{"compound": "Hf2TiRu6Fe3C3", "space_group": "C2/m", "method": "PBEsol", "atomic volume [Å³ per atom]": 12.2}
{"compound": "tetragonal TiCoPtGa", "space_group": "I-4m2", "method": "r2SCAN", "atomic volume [Å³ per atom]": 13.5}
{"compound": "rhombohedral Nb6Mn7", "space_group": "R-3m", "method": "r2SCAN", "atomic volume [Å³ per atom]": 13.9}
{"compound": "Ga10AlInSb8As4", "space_group": "P1", "method": "PET-OMat-S (machine-learned potential)", "atomic volume [Å³ per atom]": 28.3}